Within transition-state theory on ωB97M-V//r²SCAN+rVV10, the etch step (*Si)2(*SiH)SiH + H2(g) → (*Si)2SiH2 + *SiH2 (H2 breaking the Si-Si dimer bond) on Si(100)-(2×1), with one H on each dimer atom (1.18 nm² cell) (remark: r2SCAN+rVV10 missed its lab check on barriers) is found to have a log10 of the pseudo-first-order rate constant in s⁻¹ per free site, from the gas at 1 Torr and 25 °C of -40.2, a log10 of the pseudo-first-order rate constant in s⁻¹ per free site, from the gas at 1 Torr and 250 °C of -20.9 and a log10 of the pseudo-first-order rate constant in s⁻¹ per free site, from the gas at 1 Torr and 600 °C of -10.6.